{"formula": "reaction Ir(hfac)(CO)2* → Ir(CF3C(O)CC(CF3)O)(CO)2* + H* on Ir(211) precovered with 2.2 Si per nm²", "case": "1.82 nm² cell, hfac: hexafluoroacetylacetonate", "xc": "harmonic transition-state theory on rev-vdW-DF2", "remark": "this method missed its lab check on clean surfaces' barriers; may be too fast, as any rise to the separated fragments isn't counted", "log10 of the forward rate constant in s⁻¹ (200 °C)": 7.4, "log10 of the forward rate constant in s⁻¹ (300 °C)": 8.5, "log10 of the forward rate constant in s⁻¹ (400 °C)": 9.3, "log10 of the reaction probability per collision from the gas (300 °C)": 0.0}
{"formula": "BHCl(ads) → BH(ads) + Cl(ads) on the Rh(100) surface", "xc": "harmonic transition-state theory on r2SCAN+rVV10//rev-vdW-DF2", "remark": "the same calculation in rev-vdW-DF2 missed its lab check on barriers", "log10 of the forward rate constant in s⁻¹ (200 °C)": 12.7, "log10 of the forward rate constant in s⁻¹ (300 °C)": 12.7, "log10 of the forward rate constant in s⁻¹ (400 °C)": 12.7, "log10 of the backward rate constant in s⁻¹ (300 °C, per site at unit coverages)": -1.6}